Simulation summary

## C12H10S2 (space group P21/c)
HISS results
computed smallest direct gap: 3.308 eV

## rhombohedral B5 Ga2 N6 P1 (space group R3m), +1% (0001) biaxial strain
r2SCAN results
computed smallest direct gap: 0.885 eV

## orthorhombic CH4N2O (space group Pnma)
rVV10 results
computed smallest direct gap: 4.891 eV

## Fr2NiF6 (space group Fm-3m), -0.75% biaxial strain in the (001) plane
DSH results
computed smallest direct gap: 8.202 eV

## tetragonal Ag1 F1 Pb1 Se1 (space group P4/nmm)
HSE06 results
computed smallest direct gap: 2.421 eV

## WOBr2I2 (space group P1)
M05-2X results
computed smallest direct gap: 3.190 eV

## trigonal O8 Pb1 Sr1 V2 (space group P-3)
HSE06 results
computed smallest direct gap: 3.931 eV

## tetragonal Hf4 In1 Pd4 Sb2 Tl1 (space group I-4)
HSE06 results
computed smallest direct gap: 0.537 eV

## beta-CsSnBr3, -1.5% (001) biaxial strain
HSE06 results
computed smallest direct gap: 1.047 eV
energy relative to the unstrained cell: 2.073 meV/atom
mean in-plane stress, positive in tension: -0.559 GPa

## CF2O3S2 (space group P3121)
r2SCAN results
computed smallest direct gap: 3.076 eV

## trigonal O6 Pt1 Sb1 Tl1 (space group P312)
HSE06 results
computed smallest direct gap: 2.054 eV

## orthorhombic Nb1 O8 Sc2 Ta1 (space group Pnc2), -1.2% (001) biaxial strain
HSE06 results
computed smallest direct gap: 4.703 eV